1. CdZn₃S₂Se₂ (Cm), point defect Seᵢ⁰, (112̄0) biaxial strain ε = +2.4% (indexed on the ordered crystal's axes), 32 atoms per cell: DFT-PBEsol maximum atomic displacement in the host lattice 1.707 Å
2. Ta₆CN₂ (P312), point defect V_Ta⁰, 27-atom supercell, referenced to the pure elements: DFT-PBEsol formation energy 3.87 eV
3. (100)-oriented Ga₂BAs₃ surface (Imm2), 5.7 Å thick layer: DFT-PBE ionization potential (IP) 5.01 eV
4. (112̄0)-oriented wurtzite AlP surface (P6₃mc), 3.9 Å thick layer: DFT-PBE electron affinity χ 3.76 eV
5. Si₃Ge₅ (P1): DFT-PBEsol average nearest-neighbor distance around Ge (CN = 4) 2.454 Å
6. Ca2TiSnO6 (P4/mmm): DFT-PBEsol ΔEf -2.69 eV per atom
7. zinc-blende MgSe (F-43m), (110) surface, 12.6 Å film: DFT-PBEsol electron affinity χ 3.61 eV
8. Ge₂Sc₂S₅ (P3̄m1), isolated sheet, 2L: rev-vdW-DF2 cleavage energy 0.29 J m-2
9. ZnSnAsSb (R3m), point defect As_Sn⁰, 28-atom supercell, referenced to the pure elements: PBE+D3(BJ) (remark: doubtful: it includes the strain energy of another functional's geometry) formation energy 0.64 eV
10. (100)-oriented CoMoGe₂ surface (P2₁), 9.6 Å thick layer: DFT-PBEsol surface energy 2.14 J m-2
11. K₂Sn₂O₃ (I2₁3): HSE06@PBE calculated max. energy gap near EF 1.746 eV, calculated HOMO-LUMO energy gap ΔEHL 1.746 eV
12. (010)-oriented Ga₄PAs₃ surface (Cm), 6.0 Å thick layer: DFT-PBEsol ionization potential (IP) 5.12 eV
13. TiCo₂NiSi₅ (Imm2), point defect W_Ti, 1 out of 4: DFT-PBEsol a 3.775 Å, lattice parameter b 11.53 Å, c-axis length 5.451 Å, mean dopant-site bond length (CN = 10) 2.575 Å, change in cell volume per atom -0.017 %
14. HfTaC₂ (R3̄m), point defect V_C⁰ (next to 6 Hf), 32-atom supercell, referenced to the pure elements: DFT-PBEsol formation energy 1.54 eV
15. Rb₂CdI₃Cl (Immm): DFT-PBE electron band mass 0.43 m_e
16. (010)-oriented Na₃AlGeSe surface (Ima2), 6.9 Å thick layer: HSE06@PBE calculated Eg^dir 1.259 eV
17. CdZn₃S₃Se (R3m), point defect Au_Zn, with 16.7% gold: DFT-r2SCAN a 7.914 Å, c-axis length 9.720 Å, mean dopant-site bond length (CN = 4) 2.484 Å, change in cell volume per atom 1.414 %
18. Cu₂AlInSn₂O₈ (C2/m): SevenNet-0 (machine-learned potential) arithmetic mean of the Voigt and Reuss shear moduli 24.84 GPa, E_Hill 69.98 GPa, maximum zone-centre vibrational frequency of the computational cell 572.9 1/cm, CuInSnO₄–CuAlSnO₄ mixing energy (Imma endmembers as reference) 9.608 meV/atom
19. Al₂SbBi (P4̄m2), point defect V_Bi⁰, 32-atom supercell, referenced to the pure elements: DFT (LDA) (remark: doubtful) formation energy 2.58 eV
20. SrMgF₄ (P4/mmm): DFT-r2SCAN calculated E_gap 6.40 eV
21. BaPb3S2O10 (Cm): DFT-PBE ΔEf -1.65 eV per atom
22. (0001)-oriented Mo₃TlSe₃ surface (P6₃/m), 8.9 Å thick layer: MACE-MPA-0 (machine-learned potential) surface energy 0.71 J m-2
23. Ba₄In₂S₅Te₂ (P4/mbm), point defect V_In⁰, 26-atom simulation cell: DFT-HSE06 calculated max. energy gap near EF 1.255 eV, calculated HOMO-LUMO energy gap ΔEHL 0.680 eV, M_tot per cell 2.999 μB, max. atomic spin moment ms 0.431 μB
24. Hf₅N₅O₂ (C2/m): SevenNet-l3i5 (machine-learned potential) ΔEf -2.14 eV per atom